DFT results

Within HISS, an O vacancy with added H near the interface of SiO2 on the polar faces of 4H-SiC (model 3) (0.8 Å into the amorphous SiO2 from interface 1, the Si face, (0001), of 4H-SiC against SiO2) (remark: one site in one model; shallow levels aren't counted; its depth differs with its charge) is found to have a lowest-formation-energy charge state with the Fermi level at the valence band edge of 4H-SiC of 1 e and a q(E_F = E_C), 4H-SiC of -1 e.